NbAlO₄ in No. 65, +2% biaxial strain in (001), no Poisson relaxation
functional: HSE06@PBE
calculated band gap: 3.37 eV

BaSiCS, sheet
functional: r²SCAN
remark: doubtful
ionization energy: 5.20 eV